DFT results

Formula & Case & Functional & Remark & Result \\
\hline
amorphous phase of In-Ga-Zn-O with 4:2:3 cation stoichiometry & O atom (bonded to 2 In and 2 Ga; 2.94 Å from the defect) at an O vacancy holding two H (charge 0; as two H on metals; the missing O was bonded to 3 In and 1 Zn; nearest metals Zn at 2.1 Å, In at 2.2 Å, In at 2.3 Å, In at 2.5 Å and Zn at 3.1 Å) & r²SCAN & not checked against measurements; a learned potential made the glass; with the core hole its sign may differ & O 1s BE shift (initial state only) vs. mean O BE of the defect-free film 0.78 eV; O 1s BE shift (initial state only, same atom, defective minus pristine) -0.04 eV \\
amorphous InGaZnO₄ (a-InGaZnO₄) & O atom (bonded to 1 In and 2 Ga; 2.99 Å from the defect) at an O vacancy holding one H (charge -1; as H on metal; the missing O was bonded to 2 Ga and 1 Zn; nearest metals Ga at 1.9 Å, Zn at 2.5 Å, Ga at 2.9 Å, Ga at 3.1 Å and In at 3.6 Å) & r²SCAN & not checked against measurements; a learned potential made the glass; metals trap two of the electrons, and in HSE06 such forms are almost never as stable as charge +1; includes a lasting rearrangement of the glass; without the cell's charged background, about 0.2 eV higher per unit of positive charge; with the core hole its sign may differ & O 1s BE shift (initial state only) vs. mean O BE of the defect-free film 0.07 eV; O 1s BE shift (initial state only, same atom, defective minus pristine) 0.17 eV \\
non-crystalline In-Zn oxide of metal composition In:Zn = 1:5 & O atom (bonded to 4 Zn; 3.59 Å from the defect) at an O vacancy holding one H (charge +1; as H on metal; the missing O was bonded to 1 In and 3 Zn; nearest metals Zn at 1.9 Å, Zn at 2.0 Å, In at 2.4 Å, Zn at 2.8 Å and Zn at 3.1 Å) & r²SCAN & not checked against measurements; a learned potential made the glass; without the cell's charged background, about 0.2 eV higher per unit of positive charge; with the core hole its sign may differ & O 1s BE shift (initial state only) vs. mean O BE of the defect-free film 0.20 eV; O 1s BE shift (initial state only, same atom, defective minus pristine) 0.18 eV \\
amorphous Ga-Zn oxide (Ga:Zn = 5:1) & O atom (bonded to 3 Ga; 3.10 Å from the defect) at interstitial H (charge +1; as a hydroxyl; nearest metals Ga at 2.3 Å, Ga at 2.4 Å, Zn at 2.4 Å, Ga at 2.7 Å and Ga at 2.8 Å) & r²SCAN & not checked against measurements; a learned potential made the glass; without the cell's charged background, about 0.2 eV higher per unit of positive charge; with the core hole its sign may differ & O 1s BE shift (initial state only) vs. mean O BE of the defect-free film 0.64 eV; O 1s BE shift (initial state only, same atom, defective minus pristine) -0.09 eV \\
non-crystalline In-Ga oxide of metal composition In:Ga = 1:1 & O atom (bonded to 2 In and 2 Ga; to 1 In and 2 Ga without the defect; 3.56 Å from the defect) at an O vacancy (charge +2; the missing O was bonded to 3 In and 1 Ga; nearest metals In at 2.2 Å, Ga at 2.3 Å, In at 2.5 Å, In at 2.6 Å and Ga at 3.8 Å) & r²SCAN & not checked against measurements; a learned potential made the glass; without the cell's charged background, about 0.2 eV higher per unit of positive charge; with the core hole its sign may differ & O 1s BE shift (initial state only) vs. mean O BE of the defect-free film 0.64 eV; O 1s BE shift (initial state only, same atom, defective minus pristine) 0.14 eV \\
non-crystalline In-Ga oxide of metal composition In:Ga = 1:5 & O atom (bonded to 2 In and 1 Ga; 2.83 Å from the defect) at an O vacancy (charge 0; the missing O was bonded to 3 Ga; nearest metals Ga at 1.5 Å, Ga at 1.6 Å, Ga at 2.2 Å, Ga at 3.5 Å and Ga at 3.9 Å) & r²SCAN & not checked against measurements; a learned potential made the glass; with the core hole its sign may differ & O 1s BE shift (initial state only) vs. mean O BE of the defect-free film 0.13 eV; O 1s BE shift (initial state only, same atom, defective minus pristine) 0.26 eV \\
amorphous In2O3 & O atom (bonded to 4 In; 3.32 Å from the defect) at an O vacancy holding one H (charge +1; as H on metal; the missing O was bonded to 3 In; nearest metals In at 1.9 Å, In at 2.3 Å, In at 2.4 Å, In at 3.4 Å and In at 4.0 Å) & r²SCAN & not checked against measurements; a learned potential made the glass; without the cell's charged background, about 0.2 eV higher per unit of positive charge; with the core hole its sign may differ & O 1s BE shift (initial state only) vs. mean O BE of the defect-free film 0.38 eV; O 1s BE shift (initial state only, same atom, defective minus pristine) 0.14 eV \\
amorphous phase of In-Ga-Zn-O with 4:1:1 cation stoichiometry & O atom (bonded to 2 In and 2 Ga; 3.60 Å from the defect) at interstitial H (charge +1; as a hydroxyl; nearest metals In at 2.4 Å, In at 2.6 Å, In at 2.7 Å, Zn at 2.7 Å and In at 3.1 Å) & r²SCAN & not checked against measurements; a learned potential made the glass; without the cell's charged background, about 0.2 eV higher per unit of positive charge; with the core hole its sign may differ & O 1s BE shift (initial state only) vs. mean O BE of the defect-free film 0.45 eV; O 1s BE shift (initial state only, same atom, defective minus pristine) 0.02 eV \\
non-crystalline In-Zn oxide of metal composition In:Zn = 1:2 & O atom (bonded to 1 In and 3 Zn; 3.72 Å from the defect) at an O vacancy (charge +2; the missing O was bonded to 3 In and 1 Zn; nearest metals In at 2.3 Å, Zn at 2.5 Å, In at 2.7 Å, In at 3.2 Å and In at 3.3 Å) & r²SCAN & not checked against measurements; a learned potential made the glass; without the cell's charged background, about 0.2 eV higher per unit of positive charge; with the core hole its sign may differ & O 1s BE shift (initial state only) vs. mean O BE of the defect-free film 0.20 eV; O 1s BE shift (initial state only, same atom, defective minus pristine) 0.05 eV \\
amorphous phase of In-Ga-Zn-O with 2:1:1 cation stoichiometry & O atom (bonded to 1 In and 2 Ga; 3.25 Å from the defect) at an O vacancy (charge 0; the missing O was bonded to 2 In and 1 Ga; nearest metals Ga at 1.6 Å, In at 1.7 Å, In at 2.2 Å, Zn at 3.8 Å and In at 3.9 Å) & r²SCAN & not checked against measurements; a learned potential made the glass; with the core hole its sign may differ & O 1s BE shift (initial state only) vs. mean O BE of the defect-free film -0.34 eV; O 1s BE shift (initial state only, same atom, defective minus pristine) -0.02 eV \\
amorphous phase of In-Ga-Zn-O with 2:1:2 cation stoichiometry & O atom (bonded to 3 In and 1 Zn; 2.85 Å from the defect) at an O vacancy holding one H (charge +1; as H on metal; the missing O was bonded to 2 In, 1 Ga and 1 Zn; nearest metals Zn at 1.9 Å, In at 2.2 Å, Ga at 2.4 Å, In at 2.6 Å and Zn at 3.1 Å) & r²SCAN & not checked against measurements; a learned potential made the glass; without the cell's charged background, about 0.2 eV higher per unit of positive charge; with the core hole its sign may differ & O 1s BE shift (initial state only) vs. mean O BE of the defect-free film 0.26 eV; O 1s BE shift (initial state only, same atom, defective minus pristine) 0.10 eV \\
amorphous phase of In-Ga-Zn-O with 5:1:6 cation stoichiometry & O atom (bonded to 1 In, 1 Ga and 2 Zn; 2.85 Å from the defect) at interstitial H (charge +1; as a hydroxyl; nearest metals Zn at 2.6 Å, Ga at 2.7 Å, Zn at 2.8 Å, Zn at 2.8 Å and In at 2.9 Å) & r²SCAN & not checked against measurements; a learned potential made the glass; without the cell's charged background, about 0.2 eV higher per unit of positive charge; with the core hole its sign may differ & O 1s BE shift (initial state only) vs. mean O BE of the defect-free film 0.27 eV; O 1s BE shift (initial state only, same atom, defective minus pristine) -0.11 eV \\
amorphous Ga₂O₃ (a-Ga₂O₃) & O atom (bonded to 3 Ga; 2.76 Å from the defect) at an O vacancy holding one H (charge +1; as H on metal; the missing O was bonded to 3 Ga; nearest metals Ga at 1.7 Å, Ga at 1.9 Å, Ga at 2.1 Å, Ga at 3.3 Å and Ga at 3.4 Å) & r²SCAN & not checked against measurements; a learned potential made the glass; without the cell's charged background, about 0.2 eV higher per unit of positive charge; with the core hole its sign may differ & O 1s BE shift (initial state only) vs. mean O BE of the defect-free film -0.38 eV; O 1s BE shift (initial state only, same atom, defective minus pristine) 0.03 eV \\
non-crystalline In-Zn oxide of metal composition In:Zn = 1:1 & O atom (bonded to 1 In and 3 Zn; 3.13 Å from the defect) at an O vacancy (charge 0; the missing O was bonded to 1 In and 3 Zn; nearest metals In at 1.7 Å, Zn at 1.7 Å, Zn at 1.7 Å, Zn at 2.6 Å and Zn at 3.3 Å) & r²SCAN & not checked against measurements; a learned potential made the glass; with the core hole its sign may differ & O 1s BE shift (initial state only) vs. mean O BE of the defect-free film 0.17 eV; O 1s BE shift (initial state only, same atom, defective minus pristine) 0.16 eV \\
amorphous phase of In-Ga-Zn-O with 2:3:1 cation stoichiometry & O atom (neighbours Ga at 1.90 Å (which has 4 O), Ga at 1.93 Å (5 O), Ga at 1.94 Å (5 O), Ga at 2.31 Å (4 O); 2.61 Å from the defect) at interstitial H (charge -1; as H on metal; nearest metals Ga at 1.6 Å, Zn at 1.7 Å, Ga at 2.5 Å, Ga at 3.0 Å and In at 3.0 Å) & r²SCAN & not checked against measurements; a learned potential made the glass; usually not the lowest form at this charge; includes a lasting rearrangement of the glass; without the cell's charged background, about 0.2 eV higher per unit of positive charge; with the core hole its sign may differ & O 1s BE shift (initial state only) vs. mean O BE of the defect-free film 0.05 eV; O 1s BE shift (initial state only, same atom, defective minus pristine) 0.78 eV \\
amorphous phase of In-Ga-Zn-O with 1:1:4 cation stoichiometry & O atom (bonded to 2 In and 2 Zn; 3.02 Å from the defect) at interstitial H (charge +1; as a hydroxyl; nearest metals In at 2.5 Å, Zn at 2.5 Å, Zn at 2.5 Å, Zn at 2.7 Å and In at 2.8 Å) & r²SCAN & not checked against measurements; a learned potential made the glass; includes a lasting rearrangement of the glass; without the cell's charged background, about 0.2 eV higher per unit of positive charge; with the core hole its sign may differ & O 1s BE shift (initial state only) vs. mean O BE of the defect-free film -0.18 eV; O 1s BE shift (initial state only, same atom, defective minus pristine) -0.11 eV \\
non-crystalline In-Ga oxide of metal composition In:Ga = 3:1 & O atom (bonded to 3 In and 1 Ga; to 2 In and 1 Ga without the defect; 3.46 Å from the defect) at interstitial H (charge -1; as H on metal; nearest metals In at 1.8 Å, In at 2.0 Å, Ga at 3.3 Å, Ga at 3.4 Å and Ga at 3.5 Å) & r²SCAN & not checked against measurements; a learned potential made the glass; usually not the lowest form at this charge; includes a lasting rearrangement of the glass; without the cell's charged background, about 0.2 eV higher per unit of positive charge; with the core hole its sign may differ & O 1s BE shift (initial state only) vs. mean O BE of the defect-free film 0.18 eV; O 1s BE shift (initial state only, same atom, defective minus pristine) 0.34 eV \\
amorphous phase of In-Ga-Zn-O with 5:1:3 cation stoichiometry & O atom (bonded to 2 In, 1 Ga and 1 Zn; 3.07 Å from the defect) at an O vacancy (charge 0; the missing O was bonded to 1 Ga and 2 Zn; nearest metals Ga at 1.6 Å, Zn at 1.7 Å, Zn at 1.7 Å, Zn at 3.0 Å and Zn at 3.2 Å) & r²SCAN & not checked against measurements; a learned potential made the glass; with the core hole its sign may differ & O 1s BE shift (initial state only) vs. mean O BE of the defect-free film 0.02 eV; O 1s BE shift (initial state only, same atom, defective minus pristine) 0.06 eV \\
non-crystalline In-Zn oxide of metal composition In:Zn = 1:3 & O atom (bonded to 1 In and 3 Zn; 2.47 Å from the defect) at interstitial H (charge -1; as H on metal; nearest metals Zn at 1.6 Å, Zn at 1.8 Å, Zn at 1.8 Å, Zn at 2.5 Å and Zn at 3.3 Å) & r²SCAN & not checked against measurements; a learned potential made the glass; usually not the lowest form at this charge; without the cell's charged background, about 0.2 eV higher per unit of positive charge; with the core hole its sign may differ & O 1s BE shift (initial state only) vs. mean O BE of the defect-free film -0.14 eV; O 1s BE shift (initial state only, same atom, defective minus pristine) -0.19 eV \\
amorphous In-Ga-Zn oxide (In:Ga:Zn = 1:3:2) & O atom (bonded to 1 In and 2 Ga; 3.90 Å from the defect) at interstitial H (charge -1; as a hydroxyl; nearest metals Ga at 2.4 Å, Ga at 2.5 Å, Ga at 2.5 Å, Ga at 2.7 Å and In at 3.3 Å) & r²SCAN & not checked against measurements; a learned potential made the glass; it may ionize in a larger cell; metals trap two of the electrons, and in HSE06 such forms are almost never as stable as charge +1; without the cell's charged background, about 0.2 eV higher per unit of positive charge; with the core hole its sign may differ & O 1s BE shift (initial state only) vs. mean O BE of the defect-free film -0.30 eV; O 1s BE shift (initial state only, same atom, defective minus pristine) -0.28 eV \\
amorphous HfO2 and amorphous SiO2 between TiN(001) electrodes with 1.7 more O per nm² & model's only O atom bonded to two Si and one Ti in the amorphous SiO2 in a stack & PBEsol on r2SCAN geometries & atoms' shifts narrowly missed their lab check; one small model of the interface; the shift's zero is unsure by a few tenths of an eV; includes this model's interface dipole & initial-state O 1s binding-energy shift (relative to the mean line 3 to 5.5 Å from the metal in the amorphous HfO2) 0.66 eV \\
non-crystalline In-Zn oxide of metal composition In:Zn = 5:1 & O atom (bonded to 3 In and 1 Zn; 3.75 Å from the defect) at interstitial H (charge -1; as a hydroxyl; nearest metals In at 2.7 Å, In at 2.8 Å, In at 2.8 Å, In at 2.8 Å and In at 2.9 Å) & r²SCAN & not checked against measurements; a learned potential made the glass; metals trap two of the electrons, and in HSE06 such forms are almost never as stable as charge +1; includes a lasting rearrangement of the glass; without the cell's charged background, about 0.2 eV higher per unit of positive charge; with the core hole its sign may differ & O 1s BE shift (initial state only) vs. mean O BE of the defect-free film 0.07 eV; O 1s BE shift (initial state only, same atom, defective minus pristine) -0.04 eV \\
amorphous In-Ga-Zn oxide (In:Ga:Zn = 1:3:6) & O atom (bonded to 1 In and 3 Zn; 2.68 Å from the defect) at interstitial H (charge -1; as H on metal; nearest metals Ga at 1.6 Å, Zn at 1.9 Å, Zn at 2.6 Å, Ga at 2.7 Å and Ga at 3.1 Å) & r²SCAN & not checked against measurements; a learned potential made the glass; usually not the lowest form at this charge; without the cell's charged background, about 0.2 eV higher per unit of positive charge; with the core hole its sign may differ & O 1s BE shift (initial state only) vs. mean O BE of the defect-free film -0.06 eV; O 1s BE shift (initial state only, same atom, defective minus pristine) -0.25 eV \\